Calculated properties

Within r²SCAN molecular dynamics, the recoil ejection of O from the surface of fluorinated bixbyite Y2O3(111), with 3.1 bridging F per nm² (kick along the outward normal to the O atom, which has 3 O-Y bonds to the surface and lies 0.55 Å below the highest atom, 1.94 nm² cell at 0 K, one trajectory after a recoil of 10.79 eV) is found to have a force pulling the O back (at 48.38 fs) of 0.69 eV/Å, a force pulling the O back (at 59.63 fs) of 0.49 eV/Å and a force pulling the O back (at 71.72 fs) of 0.29 eV/Å.